compound & symmetry & system & theory & result \\
\hline
monoclinic LiMgAg$_{3}$ & P2$_{1}$/m & - & G₀W₀@r2SCAN & inelastic lifetime τ of 2 eV electrons in the G0W0 approximation 7.6 fs; G0W0 electron inelastic mean free path at 2 eV 8.1 nm; G0W0 electron inelastic mean free path at 5 eV 1.95 nm; inelastic lifetime τ of 2 eV holes in the G0W0 approximation 8.4 fs; hole λ$_{inel}$ (2 eV, G₀W₀) 7.5 nm \\
huntite-type erbium iron borate & R32 & - & r2SCAN+U & density ρ 4.77 g/cm3; energy relative to competing phases 23 meV per atom \\
SrTiN2 & P4/nmm & - & r2SCAN & K$_{0}$ 131 GPa \\
monoclinic ZnWO$_{4}$ (zinc tungstate) & P2/c & - & r2SCAN's bands fitted to HSE06's (with spin-orbit coupling) & bandgap of the input band structure (HSE06 with SOC) 4.40 eV \\
Ga2MoO6 & P42/mnm & temperature: 900, bands: hse06, carriers: holes, doping: 19 & AMSET without the carriers' screening of phonons (r2SCAN's bands fitted to HSE06's, with spin-orbit coupling) & Seebeck coefficient calculated with AMSET at 900 K and a hole concentration of 10¹⁹ cm⁻³ 489 uV/K; AMSET-calculated p-type power factor maximized over carrier concentration at 900 K 2.5 μW/(cm K²); p-type PF_max (AMSET, best axis, 900 K) 2.9 μW/(cm K²); p-type power factor anisotropy at 900 K (AMSET, best-axis peak over worst-axis value at the same doping) 1.8; ZT_max (p-type, T = 900 K, κ$_{ph}$ assumed) 0.19 \\
orthorhombic YBO$_{3}$ (yttrium borate) & Cmcm & - & r2SCAN & net magnetization 0.00 μB/atom \\
cubic Ag$_{7}$Cd & Fm$\bar{3}$m & - & r2SCAN with the coupling to phonons & r2SCAN electronic specific heat coefficient γ, including any spin-orbit correction 5.69 mJ/(mol K²) \\
Ta$_{6}$Co$_{16}$Si$_{7}$ G phase & - & - & r2SCAN & K$_{0}$ 244 GPa \\